compound, symmetry, functional, density of states within about 0.2 eV of the Fermi energy [states/eV per atom]
Au5NiSb, P4/mmm, LAK, 0.491